Simulation summary

trigonal Cd6 Se5 Te1 in P3m1, neutral Se monovacancy (V_Se) (site 2 of 5), 36-atom cell | HSE06 hybrid DFT | computed largest eigenvalue gap in the neighborhood of the Fermi level: 0.887 eV | computed occupied-unoccupied gap: 0.887 eV
trigonal As1 Ga6 P5 in P3m1, neutral O interstitial (Oᵢ), 36-atom cell | HSE06 hybrid DFT | computed largest eigenvalue gap in the neighborhood of the Fermi level: 1.580 eV | computed occupied-unoccupied gap: 1.580 eV